Calculated properties

An O atom (bonded to 1 Ga and 2 Zn at 1.84 to 1.95 Å) in amorphous InGaZnO4 of low density (5.24 g/cm³) (defect-free, quenched sample 7) was studied in HSE06 on r²SCAN geometries (remark: such values missed their lab check; a learned potential made the glass), where its quadrupole coupling C_Q of ¹⁷O equals 5.65 MHz.